Computed values

## Cu<sub>2</sub>Tl<sub>2</sub>GeSe<sub>4</sub> (Ibam)
r2SCAN+rVV10 results
net magnetization: 0.00 μ_B/atom

## Y<sub>2</sub>Ba<sub>2</sub>O<sub>5</sub> (C2/m), Mn at the Y position
the study of a defect in HSE06 (with r2SCAN's lattice and size correction) results
HSE06 donor charge transition level below the conduction band minimum: 3.13 eV
E<sub>A</sub> − E<sub>VBM</sub> of the defect (HSE06): 2.02 eV

## Cs<sub>2</sub>SbF<sub>5</sub> (Cmcm)
G₀W₀@r2SCAN results
calculated fundamental band gap from G₀W₀: 8.18 eV

## defect stannite Ga<sub>2</sub>ZnSe<sub>4</sub>
r2SCAN results
cell volume per atom: 24.0 Å³/atom

## Ti6Al2O (Fm-3m)
HSE06 results
calculated VBM–CBM gap: 0.21 eV

## Nb<sub>2</sub>Li<sub>6</sub>O<sub>7</sub> (P-1)
r2SCAN results
shear modulus μ: 67 GPa
Young's modulus: 165 GPa

## Sc17IrMo3O36 (P1)
r2SCAN results
largest atom-resolved magnetic moment: 0.54 μ_B
J<sub>s</sub>: 0.04 T

## NiSi<sub>64</sub> (R-3m), Cl at an interstitial site
r2SCAN, against HSE06's band edges results
donor ionisation energy (E<sub>C</sub> − E<sub>D</sub>): 0.38 eV
distance of the deepest charge transition level from the closer band edge: 0.38 eV

## K<sub>2</sub>N<sub>3</sub>Br(112) surface (P4/mbm)
r2SCAN results
specific surface energy: 0.21 J m-2

## ordered Zr<sub>0.75</sub>Ti<sub>0.25</sub>O<sub>2</sub> (I-42m)
r2SCAN+rVV10 results
net magnetization: 0.00 μ_B/atom

## BiMn2O6 (P-31m)
HSE06 results
calculated VBM–CBM gap: 0.87 eV

## TaN (P-62m)
revTPSS results
ΔE<sub>f</sub>: -1.22 eV per atom
measured: TaN (phase not stated): formation enthalpy = -58.2 kcal/mol, or -1.26 eV/atom (298 K)